First-principles data

SbVBr8 (P2, no. 3), -1.5% equibiaxial strain in (010) by LDA => calculated smallest direct gap 0.219 eV
MgMn6Sn6 intermetallic (P6/mmm, no. 191), -1.5% equibiaxial strain in (0001) by MACE-MPA-0 (machine-learned potential) => volume 17.8 Å³ per atom
Cu2InGaO4 (C2/m), +2% uniaxial strain along [001], other dimensions held by r2SCAN => energy relative to the unstrained cell 3.402 meV/atom, uniaxial stress, positive in tension 4.361 GPa
Zn2SSe (R3m) by Stillinger-Weber (force field) => energy relative to the P3m1 structure 0.00 meV/atom